DFT results

DFT (r2SCAN) gives the (01-12) surface of ZnPtF6 (space group R-3) (ending in half a plane of F over 2 F and ZnPt) a filled surface states above valence top of 0.25 eV, an empty surface states below conduction bottom of 0.19 eV and a tensile surface stress averaged over directions of 0.6 N/m.
r²SCAN+U gives the (110) surface of ScMoF6 (space group Fm-3m) (ending in half a plane of F over ScMoF2) a filled surface states above valence top of 0.64 eV, an empty surface states below conduction bottom of 0.53 eV and a tensile surface stress averaged over directions of -0.1 N/m.
DFT (r2SCAN) gives the triclinic Ba3Sb2O6(011) surface (space group P-1) (outermost layer Sb, subsurface Ba) a filled surface states above valence top of 0.15 eV, an empty surface states below conduction bottom of 0.12 eV and a tensile surface stress averaged over directions of 0.0 N/m.
DFT (r2SCAN) predicts that a (10-11)-oriented surface of sapphire (Al2O3) (outermost layer O, subsurface Al, O and Al) has a filled surface states above valence top of 1.17 eV, an empty surface states below conduction bottom of 1.29 eV and a tensile surface stress averaged over directions of 0.0 N/m.
r²SCAN+rVV10 predicts that a (10-10)-oriented surface of hexagonal AcCl3 (actinium chloride) (space group P6_3/m) (outermost layer Cl, subsurface Cl and Ac) has a filled surface states above valence top of 0.17 eV and a tensile surface stress averaged over directions of 0.5 N/m.
DFT (r2SCAN) gives the monoclinic Ca2ZrSi4O12(010) surface (space group P2_1/m) (outermost layer half a layer of CaO2, subsurface Si2O) a filled surface states above valence top of 1.35 eV, an empty surface states below conduction bottom of 0.49 eV and a tensile surface stress averaged over directions of -0.5 N/m.
DFT (r2SCAN) predicts that the orthorhombic ordered In0.5Al0.5N(110) surface (space group Pmc2_1) (outermost layer InAlN2, subsurface InAlN2) has a filled surface states above valence top of 0.20 eV, an empty surface states below conduction bottom of 0.24 eV and a tensile surface stress averaged over directions of -1.2 N/m.
DFT (r2SCAN) gives the orthorhombic ZnSe2O5(010) surface (space group Pbcn) (outermost layer ZnO3, subsurface 2 Se) a filled surface states above valence top of 0.18 eV and a tensile surface stress averaged over directions of 0.8 N/m.
DFT (r2SCAN) gives the monoclinic InCrO4F(001) surface (space group C2/m) (outermost layer F, subsurface InO2) a filled surface states above valence top of 0.14 eV and a tensile surface stress averaged over directions of 0.1 N/m.
DFT (r2SCAN) predicts that a (10-14)-oriented surface of rhombohedral GaRhF6 (gallium rhodium fluoride) (space group R-3) (outermost layer 2 F, subsurface GaRhF2) has a filled surface states above valence top of 0.64 eV, an empty surface states below conduction bottom of 0.50 eV and a tensile surface stress averaged over directions of 0.3 N/m.
r²SCAN+U gives the spinel CoCr2O4(110) surface (space group Fd-3m) (outermost layer half a layer of O, subsurface half a layer of Cr, half a layer of O and CoCrO2) a filled surface states above valence top of 0.83 eV, an empty surface states below conduction bottom of 0.74 eV and a tensile surface stress averaged over directions of -0.4 N/m.
r²SCAN+U predicts that a (10-14)-oriented surface of rhombohedral Ba3Mn2PtO9 (barium manganese platinum oxide) (space group R-3m) (outermost layer half a layer of Mn2O2, subsurface 2 O) has a filled surface states above valence top of 0.23 eV, an empty surface states below conduction bottom of 0.18 eV and a tensile surface stress averaged over directions of 1.0 N/m.
DFT (r2SCAN) gives the (110) surface of ZrGeO4 (space group I41/a) (ending in O over O and ZrGe) a filled surface states above valence top of 1.01 eV and a tensile surface stress averaged over directions of -0.4 N/m.
DFT (r2SCAN) predicts that the monoclinic SrCaYRuO6(010) surface (space group Pc) (outermost layer O, subsurface O and Sr) has a filled surface states above valence top of 0.21 eV and a tensile surface stress averaged over directions of 0.5 N/m.
r²SCAN+rVV10 gives the orthorhombic Ba2GeS4(101) surface (space group Pnma) (outermost layer 2 S, subsurface Ba, S and Ge) a filled surface states above valence top of 0.48 eV and a tensile surface stress averaged over directions of 0.3 N/m.
DFT (r2SCAN) gives a (221)-oriented surface of triclinic CuWO4 (copper tungsten oxide) (space group P-1) (outermost layer 2 O, subsurface CuO) a filled surface states above valence top of 0.27 eV and a tensile surface stress averaged over directions of 0.9 N/m.